Simulation summary

formula	space group	system	functional	remark	result
InAl2B2As5	R3m, rhombohedral	(11-20) surface, film 7.6 angstroms in thickness	HISS	-	calculated VBM–CBM gap 1.71 eV
Sc5Ge3	P63/mcm, hexagonal	substitutional Ag on the Sc site (15-fold site), 1 out of 20	DFT-PBEsol	-	D(E) averaged from about 0.4 eV below to about 0.4 eV above E_F 0.682 states/eV per atom
In5Al2PAs6	Imm2, orthorhombic	neutral vacant As site (site 1 of 6), 28-atom host supercell	DFT-HSE06	-	calculated largest energy gap near the Fermi level 0.544 eV; calculated energy gap between occupied and unoccupied states 0.000 eV
Sr8Ag	I4/mmm, tetragonal	(001) surface, film 6.6 angstroms in thickness	DFT-r2SCAN	doubtful: the k-mesh, or the interpolation on it, may be too coarse	work function 2.57 eV